Computed values

Mg on Si's site next to O on C's site in 4H-SiC in P63mc (4H polytype, charge +1, spin 1/2, on the hexagonal site of C and the quasi-cubic site of Si, about C1 symmetry, nucleus: Mg with 3 C at 2.05 to 2.16 Å and 1 O at 2.09 Å, part of the defect, 2.16 Å from the atom with the most spin) was studied in hybrid DFT (HSE06) (remark: the isotropic part lacks core polarization), where its smallest-magnitude principal value of the ²⁵Mg hyperfine tensor equals 0.28 MHz, its ²⁵Mg A-tensor eigenvalue ranked second by absolute value equals 10.9 MHz and its principal value of A(²⁵Mg) with the greatest magnitude equals 11.1 MHz.
Within hybrid DFT (HSE06), magnesium at the hafnium position paired with tantalum at the hafnium position in monoclinic HfO2 (charge -2, spin 1/2, about C1 symmetry, nucleus: Mg with 6 O at 2.04 to 2.26 Å, part of the defect, 3.15 Å from the atom with the most spin) (remark: the isotropic part lacks core polarization) is found to have a smallest-magnitude principal value of the ²⁵Mg hyperfine tensor of -1.07 MHz, a ²⁵Mg A-tensor eigenvalue ranked second by absolute value of -1.08 MHz and a principal value of A(²⁵Mg) with the greatest magnitude of -1.50 MHz.